We ran GGA-PBEsol on the (100) facet of La₂Zn₂In (P4/mbm) (thickness t = 7.2 Å) and found that its surface energy per unit area is 1.04 J/m^2.